Calculated properties

## non-crystalline SiO2 with 4.1 surface OH groups per square nanometer, reaction [C4H12NSi]* + CoCp(CO)2 → [C4H12NSi]Co(C5H5)(CO)* + CO (CoCp(CO)2 = dicarbonyl(cyclopentadienyl)cobalt) at a full inhibitor layer of bis(dimethylamino)dimethylsilane (bound by SiMe2(NMe2)2 + H* → SiC4H12N* + C2H7N; 2.1 per nm²), less one molecule per cell,, surface cell area 1.45 nm², p = 10 Pa
transition-state theory on rev-vdW-DF2//r²SCAN+rVV10 results
remark: not checked against measurements; one patch of a glass that a learned potential made; the reference layer relaxed to a lower form; the slab has a lower form; with estimated vibrations
Arrhenius activation energy of the reaction from the adsorbed state at 250 °C: 1.86 eV
common logarithm of the forward reaction rate coefficient (per second, from the adsorbed state) at 250 °C: -5.1
log10(k_−1/s⁻¹) for the reverse step at 250 °C: 11.2
log10 of the reactive sticking coefficient at 250 °C: -17.7

## β-Si3N4(0001) with 6.0 OH and 6.0 NH per nm², carrying the product of O-H* + Mo(MeCp)(CO)2(NO) → O-Mo(CO)2(NO)* + MeCpH, reaction Mo(CO)2(NO)* + H2 → Mo(CO)(NO)(H2)* + CO, surface cell area 1.50 nm², p = 10 Pa
transition-state theory on HSE06-D3(BJ)//r²SCAN+rVV10 results
remark: not checked against measurements; a higher saddle may lie on the way; the precursor's own reaction is doubtful; the saddle may be that of another motion; the slab has a lower form
Arrhenius activation energy of the reaction from the adsorbed state at 250 °C: 1.18 eV
common logarithm of the forward reaction rate coefficient (per second, from the adsorbed state) at 250 °C: 2.8
log10(k_−1/s⁻¹) for the reverse step at 250 °C: 12.3
log10 of the reactive sticking coefficient at 250 °C: -11.1

## clean (111) surface of copper, reaction RuCpEt(CO)2 → Ru(C5H5)Et(CO)* + CO* (RuCpEt(CO)2 = dicarbonyl(cyclopentadienyl)(ethyl)ruthenium) at a full inhibitor layer of aniline (bound by aniline → C6H6N* + ½ H2; 5.4 per nm²), surface cell area 1.48 nm², p = 10 Pa
transition-state theory on r²SCAN+rVV10 results
remark: not checked against measurements; a structure isn't fully relaxed; a surface atom is drawn up, over an unknown barrier; from a constrained structure, not a true saddle; its electronic state is in doubt; with estimated vibrations
Arrhenius activation energy of the reaction from the adsorbed state at 250 °C: 3.03 eV
log10 of the forward prefactor in s⁻¹ at 250 °C, with the adsorbed state as the initial state: 12.2
common logarithm of the forward reaction rate coefficient (per second, from the adsorbed state) at 250 °C: -16.9
log10 of the reactive sticking coefficient at 250 °C: -31.3

## non-crystalline HfO2 with 6.7 surface OH groups per square nanometer, reaction O-H* + HfCl4 → O-HfCl3* + HCl at a full inhibitor layer of 1,2,4-triazole (bound by triazole + OH* → C2H2N3* + H2O; 4.2 per nm²), less one molecule per cell,, surface cell area 1.19 nm², p = 10 Pa
transition-state theory on rev-vdW-DF2//r²SCAN+rVV10 results
remark: not checked against measurements; an unconfirmed saddle; one patch of a glass that a learned potential made; with estimated vibrations
Arrhenius activation energy of the reaction from the adsorbed state at 250 °C: 1.20 eV
common logarithm of the forward reaction rate coefficient (per second, from the adsorbed state) at 250 °C: 1.5
log10 of the reactive sticking coefficient at 250 °C: -4.2

## amorphous WO3 with 4.1 OH per nm² (a model of tungsten's native oxide), carrying the product of Ru(PhEt)(Et-chd) → Ru(PhEt)* + Et-chd, reaction Ru(PhEt)* + H2 → Ru(H2)* + PhEt, surface cell area 1.46 nm², p = 10 Pa
transition-state theory on rev-vdW-DF2//r²SCAN+rVV10 results
remark: not checked against measurements; a lower path may exist; a spin crossing wasn't calculated; its electronic state is in doubt; one patch of a glass that a learned potential made; the precursor's own reaction is doubtful; the products lie above the transition state; the saddle covers only an earlier part of the step
Arrhenius activation energy of the reaction from the adsorbed state at 250 °C: 0.44 eV
common logarithm of the forward reaction rate coefficient (per second, from the adsorbed state) at 250 °C: 8.2
log10 of the reactive sticking coefficient at 250 °C: -17.7

## clean TiN(100), reaction Mo(cht)(CO)3 → Mo(cht)(CO)2* + CO* (and then CO leaves to the gas; Mo(cht)(CO)3 = tricarbonyl(cycloheptatriene)molybdenum) at a full inhibitor layer of bis(dimethylamino)dimethylsilane (bound by SiMe2(NMe2)2 → SiC4H12N* + C2H6N*; 1.1 per nm²), less one molecule per cell,, surface cell area 1.78 nm², p = 10 Pa
transition-state theory on rev-vdW-DF2//r²SCAN+rVV10 results
remark: not checked against measurements; a spectator ligand has slipped on or left its metal; with estimated vibrations
Arrhenius activation energy of the reaction from the adsorbed state at 250 °C: 0.48 eV
common logarithm of the forward reaction rate coefficient (per second, from the adsorbed state) at 250 °C: 8.5
log10(k_−1/s⁻¹) for the reverse step at 250 °C: 5.7
log10 of the reactive sticking coefficient at 250 °C: 0.0

## clean (0001) surface of ruthenium, reaction Cu(hfac)2 → C10HCuF12O4* + H* (by C-H scission; Cu(hfac)2 = bis(hexafluoroacetylacetonato)copper) at a full inhibitor layer of (dimethylamino)trimethylsilane (bound by SiMe3(NMe2) → SiC5H14N* + ½ H2; 1.9 per nm²), surface cell area 1.57 nm², p = 10 Pa
transition-state theory on r²SCAN+rVV10 results
remark: not checked against measurements; an unconfirmed saddle; the adsorbed precursor is ionized, so this holds only at about one per cell; the inhibitors move aside, over an unknown barrier; with estimated vibrations
Arrhenius activation energy of the reaction from the adsorbed state at 250 °C: 0.49 eV
log10 of the forward prefactor in s⁻¹ at 250 °C, with the adsorbed state as the initial state: 10.6
common logarithm of the forward reaction rate coefficient (per second, from the adsorbed state) at 250 °C: 5.8

## OH-terminated a-MoO3 (4.1 OH/nm²) as a model for molybdenum native oxide, reaction O-H* + Ru(tmm)(CO)3 → O-Ru(CO)3(tmm·H)* (Ru(tmm)(CO)3 = tricarbonyl(trimethylenemethane)ruthenium) at a full inhibitor layer of ethanol (bound by EtOH + OH* → C2H5O* + H2O; 3.4 per nm²), surface cell area 1.46 nm², p = 10 Pa
transition-state theory on optB88-vdW//r²SCAN+rVV10 results
remark: not checked against measurements; from a constrained structure, not a true saddle; one patch of a glass that a learned potential made; with estimated vibrations
Arrhenius activation energy of the reaction from the adsorbed state at 250 °C: 0.72 eV
common logarithm of the forward reaction rate coefficient (per second, from the adsorbed state) at 250 °C: 6.3
log10(k_−1/s⁻¹) for the reverse step at 250 °C: 2.1
log10(forward TOF / s⁻¹) at 250 °C, without the back reaction: 0.9

## clean (110) surface of tungsten, reaction HfCl4 → HfCl3* + Cl* at a full inhibitor layer of butanethiol (bound by BuSH → C4H9S* + ½ H2; 6.1 per nm²), surface cell area 1.48 nm², p = 10 Pa
transition-state theory on r²SCAN+rVV10 results
remark: not checked against measurements; from a constrained structure, not a true saddle; the top may be a constrained point on the way into the layer; with estimated vibrations
Arrhenius activation energy of the reaction from the adsorbed state at 250 °C: 3.71 eV
log10 of the forward prefactor in s⁻¹ at 250 °C, with the adsorbed state as the initial state: 11.6
common logarithm of the forward reaction rate coefficient (per second, from the adsorbed state) at 250 °C: -24.1
log10 of the reactive sticking coefficient at 250 °C: -38.7

## bare NiSi(010), in the setting Pnma, whose b is the shortest axis, reaction [C4H9S]* + Ru(tmm)(CO)3 → [C4H9S]Ru(tmm)(CO)2* + CO (Ru(tmm)(CO)3 = tricarbonyl(trimethylenemethane)ruthenium) at a full inhibitor layer of butanethiol (bound by BuSH → C4H9S* + H*; 4.4 per nm²), 1.13 nm² cell, gas at 10 Pa
transition-state theory on r²SCAN+rVV10 results
remark: not checked against measurements; a higher saddle may lie on the way; from a constrained structure, not a true saddle; the slab has a lower form; with estimated vibrations
Arrhenius activation energy of the reaction from the adsorbed state at 250 °C: 2.69 eV
log10 of the forward prefactor in s⁻¹ at 250 °C, with the adsorbed state as the initial state: 10.9
common logarithm of the forward reaction rate coefficient (per second, from the adsorbed state) at 250 °C: -15.0
log10(k_−1/s⁻¹) for the reverse step at 250 °C: 4.6
log10 of the reactive sticking coefficient at 250 °C: -28.0

## amorphous Al2O3 with 7.2 OH per nm², carrying the product of O-H* + RuCpEt(CO)2 → O-RuEt(CO)2* + CpH, reaction RuEt(CO)2* + H2 → RuH(CO)2* + C2H6, surface cell area 1.11 nm², p = 10 Pa
transition-state theory on r²SCAN+rVV10 results
remark: not checked against measurements; a higher saddle may lie on the way; one patch of a glass that a learned potential made; the precursor's own reaction is doubtful; the slab has a lower form
Arrhenius activation energy of the reaction from the adsorbed state at 250 °C: 0.53 eV
log10 of the forward prefactor in s⁻¹ at 250 °C, with the adsorbed state as the initial state: 9.8
common logarithm of the forward reaction rate coefficient (per second, from the adsorbed state) at 250 °C: 4.7
log10(k_−1/s⁻¹) for the reverse step at 250 °C: 2.7
log10 of the reactive sticking coefficient at 250 °C: -8.1

## θ-TaN(0001), with a full layer of NH in the places of the next N, reaction N-H* + SiMe3(NMe2) → N-SiMe3* + HNMe2 (SiMe3(NMe2) = (dimethylamino)trimethylsilane), 0.89 nm² cell, gas at 10 Pa
transition-state theory on r²SCAN+rVV10 results
remark: this method missed its lab check on sticking probabilities; a structure isn't fully relaxed
Arrhenius activation energy of the reaction from the adsorbed state at 250 °C: 2.86 eV
log10 of the forward prefactor in s⁻¹ at 250 °C, with the adsorbed state as the initial state: 9.6
common logarithm of the forward reaction rate coefficient (per second, from the adsorbed state) at 250 °C: -17.9
log10(k_−1/s⁻¹) for the reverse step at 250 °C: -17.6
log10 of the reactive sticking coefficient at 250 °C: -29.9